Formula & System & Functional & Remark & Result \\
\hline
amorphous indium gallium zinc oxide with an atomic ratio of In:Ga:Zn = 2:3:1 & In atom (neighbours O at 2.03, 2.11, 2.11 and 2.12 Å; nearest metal Zn at 2.85 Å; 2.0 Å from the defect) at an O vacancy (charge +2; the missing O was bonded to 2 In, 1 Ga and 1 Zn; nearest metals In at 2.0 Å, Zn at 2.0 Å, In at 2.4 Å, Ga at 2.6 Å and Ga at 3.6 Å) & HSE06 on r2SCAN geometries & such values missed their lab check, which had only other elements; a learned potential made the glass & quadrupole coupling C_Q of ¹¹⁵In -317 MHz; field-gradient asymmetry η 0.61 \\
non-crystalline In-Zn oxide of metal composition In:Zn = 2:1 & In atom (bonded to 5 O; 3.16 Å from the defect) at interstitial H (charge -1; as H on metal; nearest metals In at 1.8 Å, In at 1.8 Å, In at 3.2 Å, In at 3.5 Å and In at 3.6 Å) & LAK on r2SCAN geometries & such values missed their lab check, which had only other elements; a learned potential made the glass; usually not the lowest form at this charge; includes a lasting rearrangement of the glass & quadrupole coupling C_Q of ¹¹⁵In -211 MHz \\
amorphous In-Ga oxide (In:Ga = 2:1) & In atom (bonded to 6 O; 3.40 Å from the defect) at an O vacancy (charge 0; the missing O was bonded to 2 In and 1 Ga; nearest metals Ga at 1.5 Å, In at 1.9 Å, In at 2.4 Å, In at 3.2 Å and Ga at 3.3 Å) & HSE06 on r2SCAN geometries & such values missed their lab check, which had only other elements; a learned potential made the glass; the sign means little, as η is near 1 & quadrupole coupling C_Q of ¹¹⁵In -164 MHz \\
non-crystalline In-Zn oxide of metal composition In:Zn = 5:1 & In atom (bonded to 6 O at 2.09 to 2.61 Å), quenched structure 3, no defects & HSE06 on r2SCAN geometries & such values missed their lab check, which had only other elements; a learned potential made the glass & quadrupole coupling C_Q of ¹¹⁵In -267 MHz \\
non-crystalline In-Ga oxide of metal composition In:Ga = 3:1 & In atom (bonded to 4 O; to 5 O without the defect; 2.99 Å from the defect) at interstitial H (charge -1; as a hydroxyl; nearest metals In at 2.5 Å, In at 2.6 Å, In at 2.8 Å, In at 3.0 Å and In at 3.3 Å) & r²SCAN & such values missed their lab check, which had only other elements; a learned potential made the glass; it may ionize in a larger cell; metals trap two of the electrons, and in HSE06 such forms are almost never as stable as charge +1 & quadrupole coupling C_Q of ¹¹⁵In -121 MHz; field-gradient asymmetry η 0.67 \\
non-crystalline In-Zn oxide of metal composition In:Zn = 1:1 & In atom (bonded to 6 O; 3.56 Å from the defect) at interstitial H (charge -1; as a hydroxyl; nearest metals Zn at 2.4 Å, Zn at 2.5 Å, Zn at 2.6 Å, Zn at 2.8 Å and In at 3.3 Å) & LAK on r2SCAN geometries & such values missed their lab check, which had only other elements; a learned potential made the glass; it may ionize in a larger cell; metals trap two of the electrons, and in HSE06 such forms are almost never as stable as charge +1; the sign means little, as η is near 1 & quadrupole coupling C_Q of ¹¹⁵In -204 MHz \\